compound, symmetry, functional, result
F2La2SSe, P4mm, r²SCAN shifted to the HSE06 gap, RI at 589 nm (polarization ⊥ c) 2.56; nc(589 nm) 2.35
Ag5Cl2S4V, Amm2, r²SCAN shifted to the HSE06 gap, RI at 589 nm (along a) 3.64; index of refraction for b-polarized light (589 nm) 3.21; nc(589 nm) 3.78
Ca2Cl2S, R-3m, r²SCAN+rVV10 shifted to the HSE06 gap, RI at 589 nm (polarization ⊥ c) 1.89; nc(589 nm) 1.85
PdTiF6, R-3, r²SCAN shifted to the HSE06 gap, RI at 589 nm (polarization ⊥ c) 1.72; nc(589 nm) 1.74